DFT results

crystal  space group  system  expt.  method  surface energy σ [J/m²]
BiAs3S6(1 0 -1) surface  P2_1/m, no. 11  outermost layer As, subsurface S  -  r2SCAN+rVV10  0.2
β-Li2TiO3  C2/c  (13-3) surface, ending in Li2TiO3 over Li2TiO3  -  DFT-r2SCAN  0.9
Sr5Al2As6(0 4 1) surface  Pbam, no. 55  outermost layer Al, subsurface As  -  r2SCAN+rVV10  0.8
α-Ti  P63/mmc  (10-11) surface, ending in Ti over Ti  Ti (P63/mmc): mean surface energy 1.7 J/m²  DFT-r2SCAN  2.1
BaNi2P4(2 1 1) surface  I4/mmm, no. 139  outermost layer NiP, subsurface BaP2  -  DFT-r2SCAN  0.7
CaCu5  P6/mmm  (10-11) surface, ending in half a plane of Cu over Cu and CaCu2  -  DFT-r2SCAN  1.5
Cu2NiMn3O8  R-3m  (10-11) surface, ending in half a plane of Mn over Cu  -  DFT-r2SCAN  1.4
Y2Ni3RhGa4  P-4m2  (112) surface, ending in NiGa over Y2NiRhGa2  -  DFT-r2SCAN  1.4
Gd2RuB6(0 4 1) surface  Pbam, no. 55  outermost layer B, subsurface 2 B  -  DFT-r2SCAN  2.2
SmFeSi(0 0 1) surface  P4/nmm, no. 129  outermost layer Sm, subsurface Si  -  DFT-r2SCAN  0.7
NiGaGe(1 0 0) surface  F-43m, no. 216  outermost layer half a layer of Ni, subsurface GaGe  -  DFT-r2SCAN  1.5
Sr14Al8Ge3(0001) surface  R-3, no. 148  outermost layer half a layer of Sr, subsurface Al  -  DFT-r2SCAN  0.6
Ag2HgSnS4  I-42m  (001) surface, ending in half a plane of Ag over 2 S  -  r2SCAN+rVV10  0.4
SrNi2V2O8  I41cd  (110) surface, ending in half a plane of O over O (out of NiV2O4), NiV2O3 (out of NiV2O4), half a plane of O, O, Sr2Ni2O2, O and 2 O  -  r2SCAN+U  1.2
Y3Pd5  Cmcm  (110) surface, ending in half a plane of Pd over Y  -  DFT-r2SCAN  1.3
BaBiO2Cl(1 0 1) surface  Cmcm, no. 63  outermost layer 0.5 Cl (out of BaBiCl), subsurface O, BaBiCl0.5 (out of BaBiCl) and O  -  DFT-r2SCAN  0.7
Mg2P2Se6  C2/m  (001) surface, ending in 3 Se over P  -  r2SCAN+rVV10  0.1
simmonsite (Na2LiAlF6)  -  (0 0 1) surface plane, outermost layer half a layer of Na, subsurface F  -  DFT-r2SCAN  0.6
Ca3Si2O7(0 1 0) surface  P2_1/c, no. 14  outermost layer Ca, subsurface Ca, Ca and 3 O  -  DFT-r2SCAN  0.9
La2Cu2P3(1 0 -1) surface  C2/m, no. 12  outermost layer CuP, subsurface La  -  DFT-r2SCAN  0.7
Ca2(Se2O5)(SeO3)  P-1, no. 2  (0 1 0) surface plane, outermost layer O, subsurface O, Se and Se  -  DFT-r2SCAN  0.1
tetragonal BaNi2As2  I4/mmm  (001) surface, ending in half a plane of Ba over As  -  DFT-r2SCAN  0.7
PrNi2Ge2(1 0 3) surface  I4/mmm, no. 139  outermost layer Ni, subsurface Ge  -  DFT-r2SCAN  1.1
cubic Laves phase GdAl2(1 0 0) surface  -  outermost layer half a layer of Gd, subsurface 2 Al  -  DFT-r2SCAN  1.4